First-principles data

Q: What does r2SCAN+rVV10 give for palladium (110) surface, bare before adsorption, with 1.2 × 10¹⁴ Cl atoms/cm² adsorbed (cell area 0.86 nm²) (remark: from a provisional projection; its electronic state is in doubt; r2SCAN+rVV10's magnetism here may be an artefact)?
A: The mean ICOHP per Cl–Pd bond, added Cl with 2 Pd neighbours is -1.86 eV and the average covalent bond order ICOBI between Cl and Pd for newly added Cl bonded to 2 Pd is 0.28.